Compound, Theory, Remark, Free energy of adsorption with harmonic vibrational contributions at 200 °C and 10 Pa [eV], Free energy of adsorption with harmonic vibrational contributions at 300 °C and 10 Pa [eV], Free energy of adsorption with harmonic vibrational contributions at 400 °C and 10 Pa [eV]
HfBr3 adsorbed on Hf/N-terminated HfN(100), r2SCAN+rVV10//rev-vdW-DF2, the same calculation in rev-vdW-DF2 missed its lab check on binding energies, -3.30, -3.01, -2.72
SiHI3 adsorbed on Si-terminated NiSi2(111), optB88-vdW//rev-vdW-DF2, the same calculation in rev-vdW-DF2 missed its lab check on binding energies, 0.53, 0.79, 1.06
CpH adsorbed on Mo(110), r2SCAN+rVV10//rev-vdW-DF2, the same calculation in rev-vdW-DF2 missed its lab check on binding energies, -1.50, -1.22, -0.94
CHCCHCCF₂ adsorbed on the Al-terminated θ-CuAl₂(001) surface, RPBE//rev-vdW-DF2, the same calculation in rev-vdW-DF2 missed its lab check on binding energies, -1.39, -1.08, -0.76